Calculated properties

Task: estimate the r2SCAN meta-GGA result for the (110) surface of B2 FeRh (Pm-3m) (ending in FeRh over FeRh).
Answer: surface energy σ 2.10 J/m²

Q: What does r2SCAN meta-GGA give for a (101̄2)-oriented surface of La₂Pd₄InGa (P3̄m1) (outermost layer Pd, subsurface LaPd)?
A: The surface energy σ is 1.03 J/m².

Task: estimate the r2SCAN meta-GGA result for the (101) surface of Ta8Fe (I4/mmm) (ending in 3 Ta over Ta2Fe).
Answer: surface energy σ 2.85 J/m²

Task: estimate the r2SCAN+rVV10 result for the (10-110) surface of Bi2SnTe4 (R-3m) (ending in Te over Bi).
Answer: surface energy σ 0.36 J/m²

Q: What does r2SCAN+rVV10 give for the (001) surface of MgAu2F8 (C2/m) (ending in AuF4 over Mg)?
A: The surface energy σ is 0.20 J/m².

Q: What does r2SCAN meta-GGA give for the (100) surface of UFeSi (Pnma) (ending in Si over Fe)?
A: The surface energy σ is 1.66 J/m².

Q: What does r2SCAN meta-GGA give for the (10-11) surface of YMg2Ni9 (R-3m) (ending in half a plane of Y over Ni)?
A: The surface energy σ is 1.96 J/m².

Q: What does r2SCAN meta-GGA give for a (100)-oriented surface of olivine-type Ca₂SiS₄ (outermost layer Ca, subsurface 2 S)?
A: The surface energy σ is 0.60 J/m².

Q: What does r2SCAN meta-GGA give for the (010) surface of CdBeS2 (Pmc21) (ending in S over Be)?
A: The surface energy σ is 0.50 J/m².

Task: estimate the r2SCAN meta-GGA result for a (101̄0)-oriented surface of BaPt₃Au₂ (P6/mmm) (outermost layer a half layer of BaPt, subsurface Au).
Answer: surface energy σ 1.25 J/m²

Task: estimate the r2SCAN meta-GGA result for the (10-10) surface of Nd3CuGeS7 (P63) (ending in S over S and Nd).
Answer: surface energy σ 0.68 J/m²

Task: estimate the r2SCAN+rVV10 result for the (130) surface of K2MnS2 (Ibam) (ending in K over half a plane of S and KS).
Answer: surface energy σ 0.40 J/m²